Computed values

Compound	System	Method	Remark	d(Sc–Cl) at the transition state for the bond being cleaved [Å]	Length of the forming Cl-Al bond in the transition state [Å]	Transition-state imaginary-mode wavenumber with immobile slab atoms, sign dropped [1/cm]	net adsorbate charge at the transition state from Bader analysis [e]	ZPE correction to Ea,fwd [eV]
the reaction ScCl3* + Al* → ScCl2* + AlCl* on Al/Sc-terminated Al3Sc(111) precovered with 16.4 Al per nm²	1.16 nm² cell	rev-vdW-DF2	the surface itself rearranges; the layer rearranges into a lower form than its reference	4.53	2.75	73	-0.63	-0.01